Computed values

Compound; Symmetry; Functional; Computed band-gap energy [eV]
lithium thorium antimonide (Li2ThSb2); P-3m1, trigonal; r2SCAN+rVV10; 0.8